First-principles data

* Rb4HI3 [Pm-3m]: PET-OMAD-S (machine-learned potential) Θ$_D$ (elastic) 126.1 K
* HfSnS$_4$ [I-4]: GGA-PBEsol Θ$_D$ (elastic) 134.8 K
* ScRh$_2$Ni [P4/mmm]: GGA-PBEsol Θ$_D$ (elastic) 427.4 K
* ScZn$_2$Al [P4/mmm]: GGA-PBEsol Θ$_D$ (elastic) 419.3 K